Calculated properties

According to r²SCAN on r²SCAN+rVV10 geometries, an F atom (bonded to Al of the surface; one of 2 alike) of reacted NF3 (split into NO (with O from the slab, with no bond to the surface) and 3 × F (on Al)) on F-terminated amorphous Al2O3 (7.2 F nm⁻²) (adsorbed at a surface density of 0.90 × 10¹⁴ per cm²) (remark: one small patch, and a learned potential made the glass; the surface is metastable, as it has a lower form; other products may be lower; less sure, as electrons probably drifted into a level that the hole pulls down) has a q_Bader(F) with the core hole (hole charge included) of -0.01 e and a number of electrons gained by the adsorbate on core-hole formation from Bader analysis, which overestimates the charge transfer of 0.21.